At the r2SCAN+rVV10 level, C7H6N4NiS2 (P21/c) shows a conduction-band effective mass along b of 13 m₀.